## SrSnS₂ (Pm)
r2SCAN+rVV10 results
volume per atom: 25.2 Å^3/atom

## TiGa2 (Cmmm)
r2SCAN results
lowest intraband plasma frequency over all polarization directions: 3.14 eV
largest plasma energy ħω_p along any direction: 4.07 eV
rms Fermi velocity: 4.88 10⁵ m/s
resistivity × mean free path (ρλ): 17.7 10⁻¹⁶ Ω m²
product of bulk resistivity and mean free path along the most favourable axis: 14.2 10⁻¹⁶ Ω m²
ρ0λ along the worst transport axis: 25.6 10⁻¹⁶ Ω m²

## ScRh₆Ir (Fm3̄m), wavelength: 633, thickness: 10
PBEsol, from the optical spectrum results
plasma frequency of the conduction electrons: 6.99 eV

## double perovskite Ba₂ScTaO₆
HSE06+D3 results
volume per atom: 13.6 Å^3/atom

## WAlC2 (P-6m2)
time-dependent r2SCAN results
main peak position of the TDDFT energy-loss function: 24.6 eV

## NaCaP (P-62m)
r2SCAN results
electronic dielectric permittivity εel (r2SCAN meta-GGA): 6.92

## CuI (Cmme)
r2SCAN+D4 results
crystal density: 5.84 g/cc
measured: CuI (phase not stated): density 5.67 g/cm³ (cubic crystals)

## Li₄CdB₄ (P3̄m1)
isotropic Eliashberg theory in r2SCAN results
r2SCAN superconducting transition temperature from isotropic Eliashberg theory: 2.5 K

## chalcopyrite ZnGeP2 (I-42d)
r2SCAN+rVV10 results
calculated direct gap Eg^dir: 1.56 eV
measured: smallest direct gap 2.37 eV (chalcopyrite, 298 K)

## Cs₂GeSbAs (C2/m)
r2SCAN+rVV10 results
magnetization M: 0.00 μB per atom

## SrMg₄Zn (Cmcm)
PBEsol results
phonon-limited resistivity along the most conductive direction at 300 K: 8.21 μΩ·cm
resistivity anisotropy ρ_max/ρ_min: 4.83
Ziman resistivity ρe-ph at T = 77 K: 1.97 μΩ·cm
temperature coefficient of the phonon-limited resistivity at 300 K: 0.358 % per K
Drude transport lifetime τtr at T = 300 K: 17.7 fs
plasma frequency (PBEsol): 4.90 eV

## SrRh₂P₂ (I4/mmm)
r2SCAN results
magnetization M: 0.00 μB per atom

## CsAlO₂ (Fd3̄m)
r2SCAN results
static relative permittivity: 11.3

## antiperovskite Fe₃PtN
r2SCAN results
min. optical phonon freq. (Γ point): 145 cm^-1
maximum phonon frequency ω_max at the Gamma point (no NAC): 673 cm^-1

## Y₂SiBr (R3̄m)
r2SCAN results
volume per atom: 26.3 Å^3/atom

## MgB₄ (Pnma)
r2SCAN results
static relative permittivity: 22.0

## ZrOsAs (P6̄2m)
r2SCAN results
crystal density: 11.93 g/cc
formation energy ΔEcp relative to the most competing phases: 171 meV per atom
cohesive energy per atom: 6.28 eV per atom
electronic density of states at the Fermi level N(EF): 0.70 per eV per atom

## SrThBr₆ (Pmma)
r2SCAN+rVV10 results
lowest optical phonon frequency: 31 cm^-1
highest phonon frequency: 188 cm^-1

## CeNi₄Ga (Cmmm)
r2SCAN results
crystal density: 8.81 g/cc
formation energy ΔEcp relative to the most competing phases: -21 meV per atom
cohesive energy per atom: 4.68 eV per atom
electronic density of states at the Fermi level N(EF): 0.90 per eV per atom

## Mg₂BeAsN (P4/mmm)
r2SCAN results
ΔHf: -0.68 eV per atom

## ZnAl2Te4 (I-4)
r2SCAN+rVV10 results
volume per atom: 30.4 Å^3/atom

## ZrSeS (P3m1)
a calculation of masses (PBEsol's bands fitted to HSE06's, with spin-orbit coupling) results
HSE06 Fermi surface complexity factor for electrons: 5.4
conduction-band DOS effective mass from HSE06: 2.01 mₑ
effective mass m* of electrons along the axis of smallest mass from the HSE06 hybrid functional: 0.49 mₑ
me* (HSE06, heaviest direction): 2.09 mₑ
minimum same-k energy spacing from the lowest conduction band to the next near the conduction band minimum in HSE06: 2.31 eV
assured electron Fermi-surface complexity factor Nv*K* at the HSE06 level: 5.4

## Pb2ZnTeO6 (R3m)
r2SCAN results
volume per atom: 13.0 Å^3/atom

## Zr₂Nb₅Zn (P4/mmm)
PBEsol results
phonon-limited resistivity along the most conductive direction at 300 K: 29.04 μΩ·cm
resistivity anisotropy ρ_max/ρ_min: 5.25
Ziman resistivity ρe-ph at T = 77 K: 6.78 μΩ·cm
temperature coefficient of the phonon-limited resistivity at 300 K: 0.356 % per K
Drude transport lifetime τtr at T = 300 K: 4.6 fs
plasma frequency (PBEsol): 5.18 eV